compound; space group; theory; result
CeFe₂Al₈; No. 55; DFT (r2SCAN); volume 16.3 Å³/atom
CaMn₂ZrO₆; No. 146; r2SCAN+U; magnetization M 0.80 μ_B/atom